HfZrS3Se in C2/m, No. 12, two-dimensional (2D) nanosheet, 2 layers; rVV10; ionization energy: 6.15 eV